Task: estimate the HSE06 hybrid DFT result for the H-Sn pair (H_i–Sn_Ga) in wurtzite GaN (charge +1, spin 1/2, about Cs symmetry, nucleus: N with 1 H at 1.03 Å and 3 Ga at 1.97 Å, 2.54 Å from the atom with the most spin) (remark: this charge is never the stable one).
Answer: smallest-magnitude principal value of the ¹⁴N hyperfine tensor 108 MHz, principal component of A(¹⁴N) with the second-largest magnitude 108 MHz, principal ¹⁴N hyperfine coupling constant of largest magnitude 113 MHz and core contribution to A_iso(¹⁴N) 0.49 MHz

Task: estimate the HSE06 hybrid DFT result for the C-C pair (C_B–C_B) in h-BN (at the measured lattice, charge +1, spin 1/2, about C2v symmetry, nucleus: N with 1 C at 1.39 Å and 2 B at 1.46 to 1.47 Å, 1.39 Å from the atom with the most spin, mean of 2 alike).
Answer: smallest-magnitude principal value of the ¹⁴N hyperfine tensor -4.19 MHz, principal component of A(¹⁴N) with the second-largest magnitude -4.48 MHz, principal ¹⁴N hyperfine coupling constant of largest magnitude 5.74 MHz and core contribution to A_iso(¹⁴N) -2.80 MHz

Task: estimate the HSE06 hybrid DFT result for the Mg-Mg pair (Mg_Al–Mg_Al) in wurtzite AlN (charge -1, spin 1/2, about Cs symmetry, nucleus: N with 3 Al at 1.84 to 1.87 Å and 1 Mg at 2.01 Å, 3.23 Å from the atom with the most spin, mean of 2 alike).
Answer: smallest-magnitude principal value of the ¹⁴N hyperfine tensor 0.04 MHz, principal component of A(¹⁴N) with the second-largest magnitude 0.05 MHz, principal ¹⁴N hyperfine coupling constant of largest magnitude 6.46 MHz and core contribution to A_iso(¹⁴N) -2.02 MHz